| compound | symmetry | system | theory | remark | formation energy [eV] |
|---|---|---|---|---|---|
| SrLaAg2Ge2 | P-3m1 | neutral La interstitial, 24-atom cell, from the pure elements | DFT (PBEsol) | - | 0.80 |
| orthorhombic Al$_5$Ti | Cmmm | neutral vacant Ti site, 36-atom cell, Al-rich | TM | doubtful: it includes the strain energy of another functional's geometry | 0.48 |
| monoclinic BaMg$_2$Sb$_2$ | C2/c | neutral Sb interstitial, 40-atom cell, from the pure elements | MACE-MPA-0 (machine-learned potential) | - | 1.10 |
| monoclinic Pb$_3$S$_4$Sn | P2$_1$/m | neutral vacant Pb site (site 3 of 3), 32-atom cell, from the pure elements | DFT (PBEsol) | - | 1.50 |
| LaHf2Ir2 | I4/mmm | neutral Hf-on-La antisite, 25-atom cell, from the pure elements | r2SCAN meta-GGA | - | 1.74 |
| trigonal CoO$_6$RhSr | P312 | neutral Sr interstitial, 27-atom cell, from the pure elements | TM | doubtful: it includes the strain energy of another functional's geometry | -4.42 |
| monoclinic ordered In$_{0.6}$Al$_{0.4}$Sb | Cm | neutral vacant Al site, 30-atom cell, from the pure elements | DFT (PBEsol) | doubtful | 2.10 |
| Ti2MoCo6Ni3 | R3m | neutral Mo-on-Co antisite (next to 6 Co, 1 Mo, 2 Ni and 3 Ti), 36-atom cell, from the pure elements | r2SCAN meta-GGA | doubtful: it includes the strain energy of another functional's geometry | 1.58 |
| orthorhombic ordered In$_{0.25}$Al$_{0.75}$N | Amm2 | neutral Al interstitial, 32-atom cell, from the pure elements | DFT (PBEsol) | - | 5.50 |
| hexagonal C$_3$Mo$_2$W | P$\bar{6}$2m | neutral B at an interstitial site, 36-atom cell, from the pure elements | r2SCAN+SOC | - | 0.70 |
| AsSSi | - | neutral vacant As site in a sheet, 36-atom cell, from the pure elements | r2SCAN meta-GGA | - | 1.98 |
| tetragonal HgPPd$_5$ | P4/mmm | neutral vacant Pd site (12-fold site), 28-atom cell, from the pure elements | optB88-vdW | doubtful: it includes the strain energy of another functional's geometry | 0.74 |